Simulation summary

initially clean Si(111)-(2×2) adatom–rest-atom surface after adsorption of 10.4 F atoms per nm² (1.53 nm² cell) was studied in r²SCAN+rVV10 (remark: a rebuilt layer, which a real surface needn't reach), where its broken backbonds per supercell equals 10.
initially bare α-Al2O3(0001), after replacing 7.3 O per nm² by S (1.37 nm² cell) was studied in r²SCAN+rVV10 (remark: a rebuilt layer, which a real surface needn't reach), where its broken backbonds per supercell equals 9.
Within r²SCAN+rVV10, Br-covered Ag(111) at a coverage of 3.5 Br atoms/nm², starting from the clean surface (0.86 nm² cell) is found to have a broken backbonds per supercell of 0.